First-principles data

A Ga atom (bonded to 4 O; 3.39 Å from the defect) at an O vacancy (charge +2; the missing O was bonded to 2 In and 1 Ga; nearest metals In at 1.9 Å, In at 2.5 Å, Ga at 2.7 Å, Ga at 3.4 Å and In at 3.8 Å) in a-InGaZnO4 (low density, 4.75 g/cc) was studied in r²SCAN (remark: such values missed their lab check; a learned potential made the glass), where its NQCC C_Q for Ga-71 equals -16.5 MHz and its quadrupole asymmetry parameter η equals 0.47.
A Ga atom (bonded to 4 O; 3.59 Å from the defect) at interstitial H (charge +1; as a hydroxyl; nearest metals Ga at 2.3 Å, Zn at 2.4 Å, Ga at 3.3 Å, Zn at 3.3 Å and Zn at 3.4 Å) in amorphous In-Ga-Zn oxide (In:Ga:Zn = 1:3:2) was studied in r²SCAN (remark: such values missed their lab check; a learned potential made the glass), where its NQCC C_Q for Ga-71 equals -12.8 MHz and its quadrupole asymmetry parameter η equals 0.74.
Within r²SCAN, a Ga atom (bonded to 5 O at 1.91 to 2.09 Å) in amorphous Ga2O3 (defect-free, quenched sample 1) (remark: such values missed their lab check; a learned potential made the glass) is found to have a NQCC C_Q for Ga-71 of -19.0 MHz and a quadrupole asymmetry parameter η of 0.27.
Within r²SCAN, a Ga atom (bonded to 4 O and 1 H; to 4 O without the defect; 2.06 Å from the defect) at interstitial H (charge -1; as H on metal; nearest metals In at 1.9 Å, Ga at 2.0 Å, Ga at 2.1 Å, Ga at 2.8 Å and Zn at 3.4 Å) in amorphous phase of In-Ga-Zn-O with 4:2:3 cation stoichiometry (remark: such values missed their lab check; a learned potential made the glass; usually not the lowest form at this charge) is found to have a NQCC C_Q for Ga-71 of 19.3 MHz and a quadrupole asymmetry parameter η of 0.83.
A Ga atom (bonded to 4 O; to 5 O without the defect; 3.95 Å from the defect) at an O vacancy holding one H (charge -1; as H on metal; the missing O was bonded to 2 In and 2 Ga; nearest metals Ga at 1.9 Å, Ga at 2.4 Å, In at 2.5 Å, In at 2.6 Å and In at 2.7 Å) in a-InGaO (In:Ga = 1:2) was studied in r²SCAN (remark: such values missed their lab check; a learned potential made the glass; metals trap two of the electrons, and in HSE06 such forms are almost never as stable as charge +1), where its NQCC C_Q for Ga-71 equals -25.6 MHz and its quadrupole asymmetry parameter η equals 0.20.
A Ga atom (bonded to 4 O at 1.81 to 1.84 Å) in a-GaZnO (Ga:Zn = 5:1) (defect-free, quenched sample 1) was studied in r²SCAN (remark: such values missed their lab check; a learned potential made the glass), where its NQCC C_Q for Ga-71 equals -7.9 MHz and its quadrupole asymmetry parameter η equals 0.87.
Within r²SCAN, a Ga atom (bonded to 4 O; 3.17 Å from the defect) at interstitial H (charge -1; as H on metal; nearest metals In at 1.8 Å, In at 1.9 Å, Ga at 2.7 Å, Ga at 3.2 Å and In at 3.4 Å) in amorphous phase of In-Ga-Zn-O with 2:2:1 cation stoichiometry (remark: such values missed their lab check; a learned potential made the glass; usually not the lowest form at this charge) is found to have a NQCC C_Q for Ga-71 of 15.0 MHz and a quadrupole asymmetry parameter η of 0.77.
Within LAK on r2SCAN geometries, a Ga atom (bonded to 4 O at 1.81 to 1.92 Å) in amorphous In-Ga oxide (In:Ga = 1:5) (defect-free, quenched sample 1) (remark: such values missed their lab check; a learned potential made the glass) is found to have a NQCC C_Q for Ga-71 of 24.2 MHz.
Within HSE06 on r2SCAN geometries, a Ga atom (bonded to 4 O; 3.72 Å from the defect) (the higher in coupling of 2 such) at an O vacancy (charge 0; the missing O was bonded to 3 In and 1 Ga; nearest metals In at 1.3 Å, Ga at 2.0 Å, In at 2.4 Å, In at 2.5 Å and Zn at 3.1 Å) in amorphous phase of In-Ga-Zn-O with 1:2:1 cation stoichiometry (remark: such values missed their lab check; a learned potential made the glass) is found to have a NQCC C_Q for Ga-71 of 20.5 MHz.
A Ga atom (bonded to 4 O; 3.81 Å from the defect) at an O vacancy holding one H (charge -1; as H on metal; the missing O was bonded to 4 In; nearest metals In at 1.9 Å, In at 2.0 Å, In at 2.3 Å, In at 2.3 Å and Ga at 3.5 Å) in amorphous In-Ga-Zn oxide (In:Ga:Zn = 3:1:2) was studied in HSE06 on r2SCAN geometries (remark: such values missed their lab check; a learned potential made the glass; metals trap two of the electrons, and in HSE06 such forms are almost never as stable as charge +1), where its NQCC C_Q for Ga-71 equals 14.7 MHz.
A Ga atom (bonded to 4 O; 3.80 Å from the defect) at an O vacancy holding two H (charge 0; as two H on metals; the missing O was bonded to 2 In, 1 Ga and 1 Zn; nearest metals Zn at 1.9 Å, Ga at 2.1 Å, In at 2.5 Å, In at 3.1 Å and In at 3.6 Å) in amorphous phase of In-Ga-Zn-O with 3:2:1 cation stoichiometry was studied in LAK on r2SCAN geometries (remark: such values missed their lab check; a learned potential made the glass), where its NQCC C_Q for Ga-71 equals 28.8 MHz.
A Ga atom (bonded to 4 O; 3.40 Å from the defect) at interstitial H (charge +1; as a hydroxyl; nearest metals Zn at 2.5 Å, Zn at 2.5 Å, In at 2.7 Å, Zn at 2.7 Å and In at 3.0 Å) in amorphous phase of In-Ga-Zn-O with 2:1:3 cation stoichiometry was studied in r²SCAN (remark: such values missed their lab check; a learned potential made the glass; the sign means little, as η is near 1), where its NQCC C_Q for Ga-71 equals 16.1 MHz and its quadrupole asymmetry parameter η equals 0.92.
Within r²SCAN, a Ga atom (bonded to 5 O; 2.81 Å from the defect) at interstitial H (charge -1; as a hydroxyl; nearest metals In at 2.6 Å, Ga at 2.6 Å, Ga at 2.8 Å, In at 2.8 Å and In at 3.1 Å) in amorphous In-Ga-Zn oxide (In:Ga:Zn = 10:1:1) (remark: such values missed their lab check; a learned potential made the glass; it may ionize in a larger cell; metals trap two of the electrons, and in HSE06 such forms are almost never as stable as charge +1; includes a lasting rearrangement of the glass) is found to have a NQCC C_Q for Ga-71 of 14.8 MHz and a quadrupole asymmetry parameter η of 0.89.
A Ga atom (bonded to 4 O; 3.14 Å from the defect) at an O vacancy holding one H (charge -1; as H on metal; the missing O was bonded to 2 Ga and 1 Zn; nearest metals Ga at 1.8 Å, Zn at 1.9 Å, Ga at 2.7 Å, Ga at 3.1 Å and Ga at 3.4 Å) in amorphous In-Ga-Zn oxide (In:Ga:Zn = 1:1:4) was studied in HSE06 on r2SCAN geometries (remark: such values missed their lab check; a learned potential made the glass; it may ionize in a larger cell; metals trap two of the electrons, and in HSE06 such forms are almost never as stable as charge +1), where its NQCC C_Q for Ga-71 equals -9.8 MHz.
A Ga atom (bonded to 4 O; 3.39 Å from the defect) at interstitial H (charge +1; as a hydroxyl; nearest metals Zn at 2.4 Å, Ga at 2.5 Å, In at 2.7 Å, Zn at 2.8 Å and Ga at 3.1 Å) in amorphous phase of In-Ga-Zn-O with 2:1:1 cation stoichiometry was studied in LAK on r2SCAN geometries (remark: such values missed their lab check; a learned potential made the glass), where its NQCC C_Q for Ga-71 equals 23.2 MHz.
A Ga atom (neighbours O at 1.82, 1.83 and 1.90 Å; H at 1.62 Å; nearest metal Ga at 3.15 Å; 1.62 Å from the defect) at an O vacancy holding one H (charge +1; as H on metal; the missing O was bonded to 1 In and 2 Ga; nearest metals Ga at 1.7 Å, In at 2.2 Å, Ga at 2.8 Å, In at 3.4 Å and Ga at 3.6 Å) in a-InGaO (In:Ga = 1:1) was studied in HSE06 on r2SCAN geometries (remark: such values missed their lab check; a learned potential made the glass; includes a lasting rearrangement of the glass), where its NQCC C_Q for Ga-71 equals 17.6 MHz and its quadrupole asymmetry parameter η equals 0.69.